Calculated properties

Crystal & System & Functional & Remark & Principal value of A(⁴⁷Ti) with the smallest magnitude [MHz] & Principal value of A(⁴⁷Ti) with the second-largest magnitude [MHz] & ⁴⁷Ti principal hyperfine coupling constant (largest in magnitude) [MHz] & Core-polarization contribution to the ⁴⁷Ti isotropic hyperfine coupling [MHz] \\
\hline
anatase (TiO₂) & substitutional Cr on the Ti site, charge +2, spin 1, about Cs symmetry, nucleus: Ti with 6 O at 1.86 to 2.02 Å, 3.0 Å from the atom with the most spin, mean of 2 alike & HSE & hardly checked against measurements for such a metal; a lower, rearranged state exists; the ground state is unsure & -2.94 & -3.17 & -4.09 & 0.10 \\